crystal; method; remark; segregation energy from its most stable site in bulk Ru (negative if bound) [eV]
W migration along the hcp Ru (20-21)[1-210] symmetric tilt GB; GGA-PBEsol; the same calculation in r2SCAN missed its lab check; -0.23